Within GGA-PBEsol, La3Cu2O7 (I4/mmm) is found to have a lowest zone-centre optic mode frequency (negative when imaginary) of 52.69 cm⁻¹.

NaIn2Cl3 (Immm) was studied in GAM, where its lowest zone-centre optic mode frequency (negative when imaginary) equals -42.84 cm⁻¹, its relative permittivity εr (electronic contribution, averaged over directions) equals 3.908 and its mean long-wavelength refractive index equals 1.977.

Ca2Fe2Ga2C (C2/m) was studied in PET-OMat-S (machine-learned potential), where its lowest zone-centre optic mode frequency (negative when imaginary) equals 104.5 cm⁻¹.

Within r²SCAN, marcasite-type FeSe₂ (#58) is found to have a lowest zone-centre optic mode frequency (negative when imaginary) of 152.4 cm⁻¹.

Ru3CuAl4 (P2/m) was studied in MACE-MPA-0 (machine-learned potential), where its lowest zone-centre optic mode frequency (negative when imaginary) equals 81.00 cm⁻¹.

NiK₂H₄ (#139) was studied in GGA-PBEsol, where its lowest zone-centre optic mode frequency (negative when imaginary) equals 106.1 cm⁻¹.

TlNaAs (#12) was studied in PET-MAD-S 1.6 (machine-learned potential), where its lowest zone-centre optic mode frequency (negative when imaginary) equals 39.99 cm⁻¹.

Within rev-vdW-DF2, rock-salt LuBi (Fm-3m) (-1.5% uniaxial strain along [001]) (remark: doubtful: the pseudopotential, basis or grid may have caused an error) is found to have a lowest zone-centre optic mode frequency (negative when imaginary) of 115.4 cm⁻¹.

Within GGA-PBEsol, Ti₃Te (#223) is found to have a lowest zone-centre optic mode frequency (negative when imaginary) of 102.9 cm⁻¹.

GaAgNi₄ (#65) was studied in MACE-MPA-0 (machine-learned potential), where its lowest zone-centre optic mode frequency (negative when imaginary) equals 114.2 cm⁻¹.

ordered Rb₁.₅K₀.₅HgPb (#6) was studied in GGA-PBEsol, where its lowest zone-centre optic mode frequency (negative when imaginary) equals 26.97 cm⁻¹.

Within SevenNet-0 (machine-learned potential), Co₂ReSi (#225) is found to have a lowest zone-centre optic mode frequency (negative when imaginary) of 126.5 cm⁻¹.

Within GGA-PBEsol, Ga5P2As2Sb (C2) is found to have a lowest zone-centre optic mode frequency (negative when imaginary) of 82.06 cm⁻¹.

Hf4Fe3Rh (P4/mmm) was studied in GGA-PBEsol, where its lowest zone-centre optic mode frequency (negative when imaginary) equals 52.60 cm⁻¹.

Within r²SCAN, PdV₃N (#221) is found to have a lowest zone-centre optic mode frequency (negative when imaginary) of 163.5 cm⁻¹.

Within PET-MAD-S 1.6+D3(BJ) (machine-learned potential), ordered BiSbSe₀.₅Te₂.₅ (#8) is found to have a lowest zone-centre optic mode frequency (negative when imaginary) of 16.70 cm⁻¹.

Within GGA-PBEsol, Cs2MnBr4 (I4/mmm) (remark: not the ground state) is found to have a lowest zone-centre optic mode frequency (negative when imaginary) of 40.77 cm⁻¹.

Pt₁₀GaTiP₂ (#139) was studied in PET-MAD-S 1.6 (machine-learned potential), where its lowest zone-centre optic mode frequency (negative when imaginary) equals 47.48 cm⁻¹.

Ga₂PbZnBa (#44) was studied in GGA-PBEsol, where its lowest zone-centre optic mode frequency (negative when imaginary) equals 47.16 cm⁻¹.

AlGa₆AsSb₆ (#160) was studied in PET-OMAD-S (machine-learned potential), where its lowest zone-centre optic mode frequency (negative when imaginary) equals 25.52 cm⁻¹.

ScPt5P (P4/mmm) was studied in HSE, where its lowest zone-centre optic mode frequency (negative when imaginary) equals 75.81 cm⁻¹.

Within PET-OMAD-S (machine-learned potential), Sn₄InPd (#123) is found to have a lowest zone-centre optic mode frequency (negative when imaginary) of 40.11 cm⁻¹.

Within GGA-PBEsol, SnPtY (#216) is found to have a lowest zone-centre optic mode frequency (negative when imaginary) of 111.9 cm⁻¹.

Zn₂AuBaGe (#107) was studied in GGA-PBEsol, where its lowest zone-centre optic mode frequency (negative when imaginary) equals 66.77 cm⁻¹.

GePBr (#186) (at 1 GPa) was studied in CHGNet 0.3.0+D3(BJ) (machine-learned potential), where its lowest zone-centre optic mode frequency (negative when imaginary) equals 17.61 cm⁻¹.

Ga₄NiRu₂Y (#166) was studied in SevenNet-l3i5 (machine-learned potential), where its lowest zone-centre optic mode frequency (negative when imaginary) equals 77.61 cm⁻¹.

Pd₆PtCr (#123) was studied in r²SCAN, where its lowest zone-centre optic mode frequency (negative when imaginary) equals 67.65 cm⁻¹.

Fr3HI2 (P-3m1) was studied in GGA-PBEsol, where its lowest zone-centre optic mode frequency (negative when imaginary) equals 25.08 cm⁻¹, its relative permittivity εr (electronic contribution, averaged over directions) equals 3.176, its mean long-wavelength refractive index equals 1.782 and its birefringence Δn (ne − no) equals 0.021.

Within MACE-MPA-0 (machine-learned potential), ErCr2Ga2 (I4/mmm) is found to have a lowest zone-centre optic mode frequency (negative when imaginary) of -74.02 cm⁻¹.

OsSbP (Pmn21) was studied in GGA-PBEsol, where its lowest zone-centre optic mode frequency (negative when imaginary) equals 99.29 cm⁻¹.

AlZnNSe (#160) was studied in MACE-MPA-0 (machine-learned potential), where its lowest zone-centre optic mode frequency (negative when imaginary) equals 114.8 cm⁻¹.

Within MACE-MPA-0 (machine-learned potential), Zn₃Cu₄ (#139) is found to have a lowest zone-centre optic mode frequency (negative when imaginary) of 86.16 cm⁻¹.